Calculated properties

| Formula | Space group | Case | Theory | Remark | Result | measured |
|---|---|---|---|---|---|---|
| Pb2CdS2Se | I4/mmm | P substituting for S, 25% P | r2SCAN | - | unit-cell edge length a 4.141 Å; unit cell dimension c 17.49 Å; ⟨d⟩ from the doped site to its 6 NNs 2.907 Å; change in average atomic volume -2.170 % | - |
| ordered Zr0.25Ti0.75MoGe | Pm, no. 6 | - | LDA | doubtful: it includes the strain energy of another functional's geometry | formation enthalpy -0.53 eV atom⁻¹ | - |
| Au2CoCuIn2 | C2/m, no. 12 | - | r2SCAN | - | mean density of states in a window of roughly ±0.4 eV centred on E_F 0.405 states/eV per atom; energy of mixing ΔE_mix (reference states: CuAuIn and CoAuIn, both in space group Imma) 10.55 meV atom⁻¹ | - |
| Ba2S3Sr | P-3m1, no. 164 | Ca_Ba center, 1-in-18 replacement | r2SCAN+D3(BJ)-ATM+SOC | doubtful: it includes the strain energy of another functional's geometry | substitutional energy 0.32 eV | - |
| ordered Cd0.5Zn0.5O(010) slab | Pna21, no. 33 | slab thickness = 6.9 Å | LDA | - | conduction band minimum below the vacuum level 5.29 eV | - |
| CoPdTi4(110) slab | P4/mmm, no. 123 | slab thickness = 8.5 Å | HSE06 | doubtful | electron work function 3.84 eV | - |
| NiPd2Sc3 | P4/mmm, no. 123 | - | r2SCAN | - | unit-cell edge length a 3.220 Å; unit cell dimension c 9.900 Å | - |
| Au4Cu3In | C2/m, no. 12 | neutral V_Cu center (next to 8 Au and 4 Cu), 32-atom simulation cell | r2SCAN+SOC | - | mean density of states in a window of roughly ±0.4 eV centred on E_F 0.298 states/eV per atom | - |
| TeTi3(111) slab | Pm-3m, no. 221 | slab thickness = 14.1 Å | HSE06 | - | mean density of states in a window of roughly ±0.2 eV centred on E_F 0.818 states/eV per atom | - |
| K2CdSnS4 | I-42m | (001) surface, 13.4 Å film | r2SCAN | - | ionization energy 6.11 eV | - |
| Pt2Ti(010) slab | Immm, no. 71 | slab thickness = 7.5 Å | r2SCAN+SOC | - | calculated bandgap energy 0.00 eV | - |
| GeMn3(10-11) slab | P63/mmc, no. 194 | slab thickness = 12.0 Å | r2SCAN | doubtful | electron work function 3.94 eV | - |
| rutile O2Sn | P42/mnm, no. 136 | - | HSEsol | - | calculated bandgap energy 2.83 eV | band gap 3.6 eV (n-type) |
| GaPtTi | P63/mmc, no. 194 | Zr_Ti center, 1-in-12 replacement | PBEsol | - | substitutional energy -0.16 eV | - |
| In6Pd2Rh | P-3m1, no. 164 | - | r2SCAN | - | mean density of states in a window of roughly ±0.2 eV centred on E_F 0.412 states/eV per atom | - |
| AgCuIn2Ni2 | Amm2, no. 38 | - | SG4 | - | mean density of states in a window of roughly ±0.4 eV centred on E_F 0.448 states/eV per atom | - |